Crystal & System & Theory & Remark & ΔE$_{ads}$ relative to the clean surface (positive = weaker adsorption) [eV] \\
\hline
CHOH on F-precovered Mo(110) (10.7 F/nm²) & 1.12 nm² cell & rev-vdW-DF2 & this method missed its lab check on clean surfaces; the layer rearranges into a higher form than its reference, and a lower one may exist; an adsorbed state may be short-lived; the layer has a lower arrangement that the search missed & 0.10 \\